First-principles data

DFT-r2SCAN predicts that Ag3NbS3Te [R3m] has a volume per atom of 29 Å^3/atom.
SCAN gives GaAl4Sb5 [I-4m2] a volume per atom of 29 Å^3/atom.
PET-OMAD-S (machine-learned potential) gives WNi2Si3 [Pmc21] ((100) in-plane biaxial strain of +1.5%) a volume per atom of 13 Å^3/atom.
DFT-PBEsol gives CuRh5Al9 [R3] a volume per atom of 15 Å^3/atom.